LaPd2Sb2 [P4/nmm] was studied in PBEsol (remark: doubtful: it includes the strain energy of another functional's geometry), where its formation energy equals -0.91 eV/atom. Ta2VC3 [P-6] was studied in PBE, where its density of states within about 0.2 eV of the Fermi level equals 0.470 states/eV per atom. Nb3AsP2 [Cm] (biaxially strained by -1% in the (010) plane) was studied in LAK (remark: doubtful: the average over energy may be far from the value at the Fermi level itself, and can even change the other way), where its density of states within about 0.4 eV of the Fermi level equals 0.226 states/eV per atom. Within PBE0, ordered InP0.5As0.5 [Pm] is found to have a calculated smallest direct gap of 1.475 eV. 6H-ZnS [P63mc] (+1.6% biaxial strain in the (0001) plane) was studied in HSE06@PBE, where its calculated smallest direct gap equals 3.238 eV. Measurements on unstrained ZnS (6H, P63mc) find a band gap of 3.84 eV. Within PBEsol, SiGe2 [P-3m1] is found to have a density of 4.411 g/cm³, a mean distance to the nearest neighbour of 2.396 Å, a lattice constant a of 3.949 Å, a lattice constant c of 9.666 Å and a mean distance from the Si site to its 4 nearest neighbours of 2.395 Å. Within PET-OMat-S (machine-learned potential), Ba2VRuO6 [P4/mmm] is found to have a lowest optical phonon at the zone centre (negative if imaginary) of 101.3 cm⁻¹. Within TPSS, Pt2Pd3Ge2Si3 [P3m1] is found to have a density of states within about 0.2 eV of the Fermi level of 0.376 states/eV per atom. InGaSe3 [C2/m] was studied in PBEsol, where its volume equals 27.3 Å³/atom. ordered Hf0.75Zr0.25S1.5Se0.5 [Cm] was studied in PBE+D3(BJ), where its lattice constant a equals 24.22 Å, its lattice constant b equals 3.640 Å, its lattice constant c equals 6.290 Å, its density equals 6.057 g/cm³, its mean distance to the nearest neighbour equals 2.559 Å and its β of the conventional cell equals 104.9 °. Within rVV10, In2TeO3 [Pma2] is found to have a density of 5.162 g/cm³, a mean distance to the nearest neighbour of 2.106 Å, a lattice constant a of 10.97 Å, a lattice constant b of 6.503 Å, a lattice constant c of 3.655 Å and a mean distance from the In site to its first shell of neighbours of 2.453 Å. BAl5N6 [R3] was studied in SevenNet-l3i5 (machine-learned potential), where its formation energy equals -1.28 eV/atom. Within LDA, L12 Fe3Ga (uniaxially strained by +3% along [001]) is found to have a calculated band gap of 0.00 eV. quartz (silica) [P3221] was studied in SCAN, where its calculated band gap equals 6.72 eV. As measured, it has a band gap of 9.0 eV (quartz, approximate). Within PW91, indium bismuthide (InBi) [R-3m] is found to have a density of states within about 0.2 eV of the Fermi level of 0.610 states/eV per atom and a mean Fermi velocity of 10.65 10⁵ m/s. Within MACE-MPA-0 (machine-learned potential), LaRhGe3 [I4mm] (biaxially strained by +1.5% in the (110) plane) is found to have a volume of 20.6 Å³/atom.